Computed values

We ran ωB97M-V//ωB97X-D3(BJ) on the gas-phase dissociation MoCp2(NH2)⁺ → MoCp(NH2)⁺ + Cp (remark: not checked against measurements) and found that its dissociation energy D_0 is 4.34 eV. We ran ωB97M-V//ωB97X-D3(BJ) on the gas-phase dissociation TiF2(OH)⁺ → TiF(OH)⁺ + F (remark: not checked against measurements) and found that its dissociation energy D_0 is 4.86 eV. We ran ωB97M-V//ωB97X-D3(BJ) on the gas-phase dissociation GaMe2(NEt2)⁺ → GaMe(NEt2) + CH3⁺ (remark: not checked against measurements) and found that its dissociation energy D_0 is 5.77 eV. When the gas-phase dissociation GeCl4(NHMe2)⁻ → GeCl4⁻ + HNMe2 is calculated with ωB97M-V//ωB97X-D3(BJ) (remark: not checked against measurements), the dissociation energy D_0 is 0.34 eV. We ran ωB97M-V//ωB97X-D3(BJ) on the gas-phase dissociation SnMe2(CF3)⁺ → SnMe2 + CF3⁺ (remark: not checked against measurements) and found that its dissociation energy D_0 is 3.55 eV. When CF<sub>3</sub> neutral loss (Ga(CF<sub>3</sub>)<sub>3</sub>⁻ → Ga(CF<sub>3</sub>)<sub>2</sub>⁻, gas phase) is calculated with ωB97M-V//ωB97X-D3(BJ) (remark: not checked against measurements), the dissociation energy D_0 is 2.42 eV. When the gas-phase dissociation SeHMe⁻ (in loosely held pieces) → SeH + CH3⁻ is calculated with ωB97M-V//ωB97X-D3(BJ) (remark: not checked against measurements; the ion is at best metastable), the dissociation energy D_0 is 2.08 eV. When the gas-phase dissociation Rh(Me-amd)(CO)⁻ → Rh(CO) + Me-amd⁻ (Me-amd: N,N'-dimethylacetamidinato) is calculated with ωB97M-V//ωB97X-D3(BJ) (remark: not checked against measurements), the dissociation energy D_0 is 2.38 eV. We ran ωB97M-V//ωB97X-D3(BJ) on the F⁻ + SbF<sub>2</sub> dissociation channel of isolated SbF<sub>3</sub>⁻ (remark: not checked against measurements) and found that its dissociation energy D_0 is 2.62 eV. We ran ωB97M-V//ωB97X-D3(BJ) on the gas-phase dissociation SnCl2(NMe3)⁺ → SnCl(NMe3) + Cl⁺ (remark: not checked against measurements) and found that its dissociation energy D_0 is 8.83 eV. When the breakup of the gaseous In(NCO)⁺ ion into a singly charged indium cation and neutral NCO is calculated with ωB97M-V//ωB97X-D3(BJ) (remark: not checked against measurements), the dissociation energy D_0 is 0.59 eV. We ran ωB97M-V//ωB97X-D3(BJ) on the gas-phase dissociation SiHMe3⁺ → SiMe3⁺ + H (remark: not checked against measurements) and found that its dissociation energy D_0 is 0.48 eV. We ran ωB97M-V//ωB97X-D3(BJ) on the gas-phase dissociation Te(SiMe3)F⁻ (rearranged) → TeF + SiMe3⁻ (remark: not checked against measurements) and found that its dissociation energy D_0 is 3.92 eV. When Cl loss from AlCl3(OH2)⁺ to give AlCl2(OH2)⁺ in the gas phase is calculated with ωB97M-V//ωB97X-D3(BJ) (remark: not checked against measurements), the dissociation energy D_0 is 1.13 eV. When the unimolecular dissociation pathway SiCl(NH<sub>2</sub>)⁻ → NH<sub>2</sub>⁻ + SiCl in vacuum is calculated with ωB97M-V//ωB97X-D3(BJ) (remark: not checked against measurements), the dissociation energy D_0 is 3.97 eV. When the gas-phase dissociation InMe2(NC4H8)⁺ → InMe2⁺ + NC4H8 (ligand: pyrrolidino) is calculated with ωB97M-V//ωB97X-D3(BJ) (remark: not checked against measurements), the dissociation energy D_0 is 1.75 eV. We ran ωB97M-V//ωB97X-D3(BJ) on the gas-phase dissociation AlMe(SiH3)⁻ → Al(SiH3) + CH3⁻ (remark: not checked against measurements) and found that its dissociation energy D_0 is 3.34 eV. When the gas-phase dissociation MoO2Cl2(NHMe2)⁺ (in loosely held pieces) → MoO2Cl(NHMe2)⁺ + Cl is calculated with ωB97M-V//ωB97X-D3(BJ) (remark: not checked against measurements), the dissociation energy D_0 is 1.93 eV. When the gas-phase reaction BClBr⁻ → BCl⁻ + Br is calculated with ωB97M-V//ωB97X-D3(BJ) (remark: not checked against measurements), the dissociation energy D_0 is 4.22 eV. We ran ωB97M-V//ωB97X-D3(BJ) on the gas-phase dissociation Zn(acac)2⁻ → Zn(acac)⁻ + acac (acac: acetylacetonato) (remark: not checked against measurements) and found that its dissociation energy D_0 is 2.92 eV. When the gas-phase fragmentation [V(SH)]⁻ → [SH]⁻ + V is calculated with ωB97M-V//ωB97X-D3(BJ) (remark: not checked against measurements; a ground state's spin is unsure), the dissociation energy D_0 is 1.89 eV. When the gas-phase dissociation Y(SH)2⁺ → Y(SH) + SH⁺ is calculated with ωB97M-V//ωB97X-D3(BJ) (remark: not checked against measurements), the dissociation energy D_0 is 7.73 eV. When the gas-phase dissociation FeCpH(CO)2⁻ → FeCp(CO)2⁻ + H is calculated with ωB97M-V//ωB97X-D3(BJ) (remark: not checked against measurements; the double hybrid and the other functionals disagree), the dissociation energy D_0 is 1.71 eV. We ran ωB97M-V//ωB97X-D3(BJ) on the gas-phase dissociation AlMeCl⁻ → AlCl + CH3⁻ (remark: not checked against measurements) and found that its dissociation energy D_0 is 2.86 eV. When the Cl⁻ + SiF<sub>2</sub>I dissociation channel of isolated SiF<sub>2</sub>ClI⁻ is calculated with ωB97M-V//ωB97X-D3(BJ) (remark: not checked against measurements), the dissociation energy D_0 is 2.23 eV. We ran ωB97M-V//ωB97X-D3(BJ) on the gas-phase dissociation Mo(C4H6)(CO)3⁻ → Mo(C4H6)(CO)2⁻ + CO (ligand: butadiene) (remark: not checked against measurements) and found that its dissociation energy D_0 is 2.00 eV. When the gas-phase dissociation tBuCOOH⁺ → tBu + HOCO⁺ (parent molecule: pivalic acid) is calculated with ωB97M-V//ωB97X-D3(BJ) (remark: not checked against measurements), the dissociation energy D_0 is 1.98 eV. We ran ωB97M-V//ωB97X-D3(BJ) on the gas-phase dissociation FeF(CO)4⁻ → Fe(CO)4⁻ + F (remark: not checked against measurements; far from the other functionals; the double hybrid and the other functionals disagree) and found that its dissociation energy D_0 is 4.08 eV. When the Ir(CO)<sub>2</sub>(NO)⁺ + CO dissociation channel of isolated Ir(CO)<sub>3</sub>(NO)⁺ is calculated with ωB97M-V//ωB97X-D3(BJ) (remark: not checked against measurements; far from the other functionals), the dissociation energy D_0 is 1.81 eV. When the gas-phase dissociation Ta(NtBu)(NMe2)2⁺ → Ta(NMe2)2⁺ + NtBu is calculated with ωB97M-V//ωB97X-D3(BJ) (remark: not checked against measurements; a ground state's spin is unsure; spin-contaminated), the dissociation energy D_0 is 5.65 eV. When loss of a neutral Sn atom from gaseous SnI⁺ to give I⁺ is calculated with ωB97M-V//ωB97X-D3(BJ) (remark: not checked against measurements; an atom's spin-orbit lowering may be too small), the dissociation energy D_0 is 5.96 eV. We ran ωB97M-V//ωB97X-D3(BJ) on the gas-phase dissociation SiMe3(iBu)⁺ → SiMe2(iBu)⁺ + CH3 (remark: not checked against measurements) and found that its dissociation energy D_0 is 1.04 eV.